Computed values

When tetragonal AlPd$_{3}$Ti$_{2}$Br$_{2}$ in I$\bar{4}$m2 (with the lattice vectors of Ti$_{2}$Pd$_{3}$AlI$_{2}$) is calculated with r2SCAN+rVV10, the density of states within about 0.2 eV of the Fermi level is 0.521 states/eV per atom, the spin polarisation near the Fermi level is 15.93 % and the largest spin moment on one atom is 0.856 μB.

We ran WC on a freestanding sheet of Sb$_{2}$SeTe$_{2}$ (+4.8% equibiaxial in-plane strain) and found that its electron affinity is 5.2 eV.

When PbGe3 in P3m1 is calculated with PET-OMAD-S (machine-learned potential), the shear modulus (Hill average) is 18.38 GPa, the Young's modulus (Hill average) is 48.70 GPa, the elastic constant C11 is 73.69 GPa, the elastic constant C12 is 34.51 GPa, the elastic constant C13 is 25.83 GPa and the elastic constant C33 is 98.02 GPa.

When tetragonal ordered Hf$_{0.25}$Zr$_{0.25}$Ti$_{0.5}$O$_{2}$ in I$\bar{4}$ (-2.4% equibiaxial strain in (001)) is calculated with DFT-PBE (remark: doubtful), the energy relative to the unstrained cell is 18.99 meV/atom.

We ran vdW-DF2 on HfZrO4 in P-4m2 (+1% uniaxial strain along [110]) and found that its energy relative to the unstrained cell is 1.369 meV/atom and its uniaxial stress, positive in tension is 3.606 GPa.

When a sheet of SnBiSbS4 is calculated with DFT-PBE, the mean distance to the nearest neighbour is 2.791 Å, the height between the outermost atoms is 9.983 Å, the lattice constant a is 4.022 Å and the mean distance from the S site to its first shell of neighbours is 2.861 Å.

We ran MACE-MPA-0 (machine-learned potential) on trigonal AlIn$_{5}$Pt$_{3}$ in P3m1 (-1.5% [0001] uniaxial strain) and found that its volume is 22 Å³/atom.

We ran optB88-vdW on trigonal SnTaS$_{4}$ in P$\bar{3}$m1 and found that its calculated band gap is 0.0 eV.

When hexagonal AlInO$_{3}$ in P6$_{3}$/mmc is calculated with DFT-PBE, the volume is 11 Å³/atom.

We ran DFT-PBE on V2S2SeTe in P3m1 (remark: doubtful: it includes the strain energy of another functional's geometry) and found that its formation energy is -0.7 eV/atom.

We ran rev-vdW-DF2 on hexagonal ordered W$_{0.5}$Mo$_{0.5}$Te$_{2}$ in P$\bar{6}$m2 and found that its electron effective mass is 0.46 m_e.

We ran DFT-PBEsol on PtFeCo3Ni3 in P4mm (-1.5% biaxial strain in the (001) plane) and found that its magnetic moment is 1.3 μB/atom.

When Ca2NF in P-3m1 is calculated with GLLB-SC, the electron effective mass is 0.45 m_e.

When rhombohedral ordered Hg$_{0.2}$Zn$_{0.8}$S in R3m is calculated with SevenNet-0 (machine-learned potential), the lowest optical phonon at the zone centre (negative if imaginary) is 31.56 cm⁻¹.

When Nb2AsP in Imm2 (+0.5% uniaxial strain along [100]) is calculated with MACE-MPA-0 (machine-learned potential) (remark: without LO-TO splitting), the highest zone-center phonon is 288 cm-1.

We ran MACE-MPA-0 (machine-learned potential) on tetragonal Zr$_{3}$PbBa$_{2}$O$_{9}$ in P4/mmm and found that its shear modulus (Hill average) is 79.49 GPa, its Young's modulus (Hill average) is 203.5 GPa, its elastic constant C11 is 287.3 GPa, its elastic constant C12 is 90.31 GPa, its elastic constant C13 is 86.40 GPa and its elastic constant C33 is 286.6 GPa.

When a freestanding sheet of TiSSe (with the lattice vectors of SnSSe) is calculated with DFT-HSE06 (remark: doubtful), the electron affinity is 5.3 eV.

We ran DFT (LDA) on orthorhombic ordered NiGe$_{0.5}$Si$_{0.5}$ in Pmc2$_{1}$ (+2.4% equibiaxial strain in (001)) and found that its density of states within about 0.2 eV of the Fermi level is 0.318 states/eV per atom.

We ran DFT-PBEsol on cubic TiCoF$_{6}$ in Fm$\bar{3}$m (remark: not the ground state) and found that its magnetic moment is 0.4 μB/atom.

When rhombohedral InSbSe$_{3}$ in R3m is calculated with PET-OMAD-S (machine-learned potential), the elastic constant C11 is 59.46 GPa, the elastic constant C12 is 64.29 GPa, the elastic constant C13 is 47.36 GPa, the elastic constant C33 is 66.39 GPa and the elastic constant C44 is -83.33 GPa.

When monoclinic TaHf$_{2}$C$_{3}$ in C2/m (ordered C2/m structure with 50% unlike-atom pairs) is calculated with r2SCAN+rVV10, the density of states within about 0.4 eV of the Fermi level is 0.197 states/eV per atom.

When LaCu4Al8 in I4/mmm is calculated with PET-MAD-S 1.6 (machine-learned potential), the lowest optical phonon at the zone centre (negative if imaginary) is 92.83 cm⁻¹.

When AgHgAsS3 in Cc is calculated with DFT-PBE, the formation energy is -0.1 eV/atom.

When trigonal AlGaInSb$_{3}$ in P3m1 is calculated with DFT-PBE (remark: doubtful), the elastic constant C44 is 21.55 GPa, the Poisson's ratio (Hill average) is 0.289, the Vickers hardness (empirical estimate) is 3.219 GPa, the longitudinal speed of sound in a polycrystal is 3.832 km/s, the transverse speed of sound in a polycrystal is 2.088 km/s and the elastic Debye temperature is 216.9 K.